Computed values

At the PBEsol level, Cl4 Fr1 K2 Rb1 (P2/m) shows a volume of 34.8 Å³ per atom.
According to LDA, Br2 Ge1 I1 (C2/m) has a theoretical band gap of 2.01 eV.
At the mBJ level, Bi2 O5 Pb1 (Cmc2₁) shows a median energy of the optical transitions of 6.647 eV.
According to r2SCAN+D3(BJ), C₁₀H₈Cl₂CuI₂N₂ (P1̄) has a net magnetic moment of 0.04 μB per atom.
At the MACE-MPA-0 (machine-learned potential) level, As3 Pb1 Zn2 (Cm) (remark: without LO-TO splitting) shows a highest zone-center phonon frequency of 225 cm⁻¹.
According to TASK, C8O4Te2 (Pca21) has a hole mass (harmonic mean over directions) of 2.190 m_e.
According to r²SCAN, F1 O4 Se1 Tl3 (I4/mcm) (uniaxially strained by +2.4% along [001], zero transverse strain) has a hole mass (harmonic mean over directions) of 0.881 m_e, an energy relative to the unstrained cell of 1.143 meV/atom and a uniaxial stress, positive in tension of 1.182 GPa.
At the PBEsol level, Cd1 Mn1 Nb1 O6 Zn1 (P1) (alternating spin-up and spin-down (100) planes) shows a net magnetic moment of 0.00 μB per atom.
According to evGW0@PBEsol, Ag4 In4 S3 Se5 (P1) (-1% equibiaxial strain in (001)) has a theoretical band gap of 0.88 eV.
At the r2SCAN+D3(BJ) level, Sb1 Sn1 Te3 (R3̄) shows a theoretical band gap of 0.00 eV.
At the HSE06 level, indium(III) antimonide (InSb) (Pmna) shows a density of states within about 0.4 eV of the Fermi level of 0.444 states/eV per atom.
According to LAK, rosiaite (lead metaantimonate) (-1.5% equibiaxial strain in (0001)) has a hole mass (harmonic mean over directions) of 0.682 m_e, an energy relative to the unstrained cell of 6.660 meV/atom and a mean in-plane stress, positive in tension of -4.445 GPa.
According to HLE16, F2 O6 P2 Si1 (P3̄) (+1.5% (0001) biaxial strain, out-of-plane dimension fixed) (remark: doubtful) has a hole mass (harmonic mean over directions) of 3.339 m_e.
According to HSE03, ordered Hf₀.₅Zr₀.₅Pd₃ (P4/mmm) (remark: doubtful: the average over energy may be far from the value at the Fermi level itself, and can even change the other way) has a density of states within about 0.4 eV of the Fermi level of 0.480 states/eV per atom.
According to WC, Pt7Pb (Fm-3m) has a theoretical band gap of 0.00 eV.
According to SevenNet-0+D3(BJ) (machine-learned potential), CsNa2TaSe3S (Cm) (remark: doubtful: it relaxed to a cell whose proportions differ from the given one's by over 8%) has a volume of 29.3 Å³ per atom.
According to PET-OMat-S (machine-learned potential), CaNi5Se6 (C2/m) has a bulk modulus of 72 GPa.
At the PBEsol level, chalcopyrite cadmium silicon arsenide (-2.25% equibiaxial strain in (100)) shows a mean electron effective mass of 0.06 electron masses.
According to r²SCAN, Nb1 P1 V2 (Cmcm) (-2% equibiaxial strain in (001)) (remark: doubtful) has an energy relative to the unstrained cell of 14.16 meV/atom.
According to r²SCAN, Al5 Co1 Pt1 Ta1 (Pmm2) has a density of states within about 0.2 eV of the Fermi level of 0.388 states/eV per atom, a shear modulus (Hill average) of 85.98 GPa, a Young's modulus (Hill average) of 218.3 GPa, a Poisson's ratio (Hill average) of 0.270, a longitudinal speed of sound in a polycrystal of 5.763 km/s and a transverse speed of sound in a polycrystal of 3.236 km/s.
According to LAK, Ag2CO3 (P21/m) (-0.75% uniaxial strain along [100]) (remark: doubtful) has a hole mass (harmonic mean over directions) of 1.277 m_e.
At the HSE06 level, Al1 C2 Cr2 Ta1 (P6₃/mmc) shows a volume of 12.1 Å³ per atom.
At the PET-OMAD-S (machine-learned potential) level, Ba2GaTe4 (P21/m) shows a volume of 35.4 Å³ per atom.
At the r²SCAN level, C1 Hf2 Te1 (P6₃/mmc) shows a formation energy of -0.99 eV per atom.
At the r²SCAN level, Ag1 Al3 Ti1 (P3m1) (under 10 GPa) shows a theoretical band gap of 0.00 eV.
According to PBEsol, Fe4 Mn1 Ni1 Pt2 (P2/m) (Pmmm-type ordering) (remark: doubtful: it relaxed to a cell whose proportions differ from the given one's by over 8%) has a net magnetic moment of 1.03 μB per atom.
According to mTASK, Ag2 Cu1 F4 (Cmce) (+1% equibiaxial strain in (001)) has a largest spin moment on one atom of 0.746 μB.
According to HSE06, Cu2 Mg1 Te4 Ti1 (I4̄) has a density of 5.099 g/cm³, a mean distance to the nearest neighbour of 2.633 Å, a lattice constant a of 6.158 Å, a lattice constant c of 12.19 Å and a mean distance from the Te site to its 4 nearest neighbours of 2.659 Å.
At the HSE06+D3(BJ) level, C3 Cl6 (P1̄) (remark: doubtful) shows a mean electron effective mass of 2.21 electron masses.
According to MACE-MPA-0 (machine-learned potential), Al7 Nb2 Ni2 Ta1 (Cm) (-1% equibiaxial strain in (100)) has a volume of 14.9 Å³ per atom.
According to vdW-DF2, Cr5 Re2 (I4/mmm) has a volume of 13.2 Å³ per atom.
According to GLLB-SC, Al2 C6 Cl10 N2 S4 (P1̄) (under 1.5 GPa) (remark: doubtful) has a mean electron effective mass of 2.35 electron masses.